Computed values

[r2SCAN+rVV10] BaGa2SiTe6 (I222): density ρ = 5.07 g/cm3, energy relative to competing phases = 36 meV per atom, cohesive energy per atom = 3.45 eV per atom
[r2SCAN] hexagonal SrLa2Cu6 (P6/mmm, #191): density ρ = 6.49 g/cm3, energy relative to competing phases = 19 meV per atom, cohesive energy per atom = 3.81 eV per atom, Fermi-level density of states = 0.60 per eV per atom
[r2SCAN] wurtzite BP: density ρ = 2.97 g/cm3, cohesive energy per atom = 5.26 eV per atom; vs expt.: BP (F-43m): density = 2.9 g/cm³, cohesive energy = 984 kJ/mol (heats of formation)
[r2SCAN] BaMg4Si3 (P4/mmm): density ρ = 2.90 g/cm3, energy relative to competing phases = -11 meV per atom, cohesive energy per atom = 3.20 eV per atom, Fermi-level density of states = 0.11 per eV per atom
[r2SCAN] monoclinic Na2SnS3 (C2/c, #15): density ρ = 3.44 g/cm3, cohesive energy per atom = 3.34 eV per atom; vs expt.: Na2SnS3 (α (low-temperature), monoclinic, C2/c): density = 3.43 g/cm³ (calculated from X-ray cell)
[r2SCAN+rVV10] LuOF (R-3m): density ρ = 8.69 g/cm3, energy relative to competing phases = 125 meV per atom, cohesive energy per atom = 6.85 eV per atom
[r2SCAN] tetragonal Mn3Fe6Ga3Ge2 (P4mm, #99): density ρ = 7.90 g/cm3, energy relative to competing phases = 59 meV per atom, cohesive energy per atom = 3.95 eV per atom, Fermi-level density of states = 0.48 per eV per atom
[r2SCAN] cubic perovskite RbMgH3: density ρ = 2.72 g/cm3, energy relative to competing phases = 8 meV per atom, cohesive energy per atom = 2.22 eV per atom
[r2SCAN+rVV10] PrBiOSe2 (P4/nmm): density ρ = 7.07 g/cm3, energy relative to competing phases = 10 meV per atom
[r2SCAN] orthorhombic V3GeN (Cmcm, #63): density ρ = 6.78 g/cm3, energy relative to competing phases = 15 meV per atom, cohesive energy per atom = 5.34 eV per atom, Fermi-level density of states = 0.73 per eV per atom
[r2SCAN+rVV10] reidite-type HfSiO4: density ρ = 7.76 g/cm3, energy relative to competing phases = 56 meV per atom, cohesive energy per atom = 7.27 eV per atom; vs expt.: density = 7.76 g/cm³ (scheelite type)
[r2SCAN] tetragonal YZnAs2 (P4/nmm, #129): density ρ = 6.30 g/cm3, cohesive energy per atom = 3.63 eV per atom, Fermi-level density of states = 0.452 per eV per atom
[r2SCAN+rVV10] monoclinic ZrTe3 (P2_1/m, #11): density ρ = 6.67 g/cm3, energy relative to competing phases = -16 meV per atom, cohesive energy per atom = 4.20 eV per atom, Fermi-level density of states = 0.30 per eV per atom; vs expt.: density = 6970 kg/m³
[r2SCAN] triclinic Li7Al3O8 (P-1, #2): density ρ = 2.53 g/cm3, energy relative to competing phases = 41 meV per atom, cohesive energy per atom = 5.08 eV per atom
[r2SCAN] rutile-type PdF2 (P42/mnm): density ρ = 5.69 g/cm3, energy relative to competing phases = -92 meV per atom, cohesive energy per atom = 3.36 eV per atom; vs expt.: density = 5.8 g/cm³ (tetragonal); PdF2 (phase not stated): cohesive energy = 3.46 eV per atom (heats of formation)
[r2SCAN] tetragonal NdPt3B (P4mm, #99): density ρ = 14.99 g/cm3, energy relative to competing phases = -41 meV per atom, Fermi-level density of states = 0.12 per eV per atom
[r2SCAN+rVV10] orthorhombic ThTe2 (Immm, #71), no spin: density ρ = 8.43 g/cm3, cohesive energy per atom = 5.23 eV per atom, Fermi-level density of states = 0.215 per eV per atom
[r2SCAN+rVV10] tetragonal CuAlHfSe4 (I-4, #82): density ρ = 5.65 g/cm3, cohesive energy per atom = 4.52 eV per atom
[r2SCAN] tetragonal CaSO4 (I-42m, #121): density ρ = 3.01 g/cm3, energy relative to competing phases = 20 meV per atom, cohesive energy per atom = 5.10 eV per atom; vs expt.: CaSO4 (Cmcm): cohesive energy = 2887.8 kJ/mol, or 4.9883 eV per atom (298 K, enthalpy of atomisation at 298.15 K); CaSO4 (anhydrite, Cmcm): density = 2.98 g/cm³
[r2SCAN] Chevrel-phase SnMo6S8: density ρ = 5.57 g/cm3, energy relative to competing phases = 29 meV per atom, cohesive energy per atom = 4.80 eV per atom, Fermi-level density of states = 0.70 per eV per atom
[r2SCAN+rVV10] trigonal Li4Lu5Po8Te2 (P-3m1, #164): density ρ = 8.26 g/cm3, cohesive energy per atom = 4.00 eV per atom, Fermi-level density of states = 0.189 per eV per atom
[r2SCAN+U] rhombohedral Cs3MnCrO8 (R3m, #160): density ρ = 4.09 g/cm3, energy relative to competing phases = 33 meV per atom
[r2SCAN] RuOsIr2 (R3m): density ρ = 20.04 g/cm3, energy relative to competing phases = 14 meV per atom, cohesive energy per atom = 7.19 eV per atom, Fermi-level density of states = 0.76 per eV per atom
[r2SCAN] LaTaO4 (C2/c): density ρ = 7.70 g/cm3, energy relative to competing phases = 7 meV per atom
[r2SCAN] tetragonal KSr5TaO8 (I4mm, #107): density ρ = 5.28 g/cm3, energy relative to competing phases = 54 meV per atom, cohesive energy per atom = 5.63 eV per atom
[vdW-DF-cx] K2CdI2F2 (I4/mmm): density ρ = 4.30 g/cm3, energy relative to competing phases = -1 meV per atom
[r2SCAN] SmPdAs (P63mc): density ρ = 8.83 g/cm3, energy relative to competing phases = -16 meV per atom, Fermi-level density of states = 0.21 per eV per atom
[r2SCAN+rVV10] La2IrSi (I4/mmm), no spin: density ρ = 8.68 g/cm3, cohesive energy per atom = 5.72 eV per atom, Fermi-level density of states = 0.59 per eV per atom
[r2SCAN+rVV10] rhombohedral Ga2Al3Ge3Te4 (R-3m, #166): density ρ = 4.73 g/cm3, cohesive energy per atom = 3.58 eV per atom, Fermi-level density of states = 0.22 per eV per atom
[PBE] LaY3 (Pm-3m): density ρ = 4.99 g/cm3, cohesive energy per atom = 4.17 eV per atom, Fermi-level density of states = 1.87 per eV per atom
[r2SCAN] tetragonal PbErBiO4 (P4_2/m, #84): density ρ = 8.01 g/cm3, energy relative to competing phases = 19 meV per atom
[r2SCAN] orthorhombic Pd8P (Pnma, #62): density ρ = 10.80 g/cm3, energy relative to competing phases = 21 meV per atom, cohesive energy per atom = 4.26 eV per atom, Fermi-level density of states = 0.48 per eV per atom